Pca2₁ HfO2 with 12.5% Ti on the cation sites, film orientation (111), biaxial strain 0%, one Hf28Ti4O64 SQS, switching path: uniform, via tetragonal; DFT (r2SCAN) (remark: not checked against measurements; the tetragonal structure is distorted); ferroelectric switching barrier: 54.8 meV per formula unit; energy of the switched state referenced to the as-built state, dopants staying on the same sites: 3.3 meV per formula unit; spontaneous polarisation along c, taken as half the switched charge: 50.9 μC cm⁻²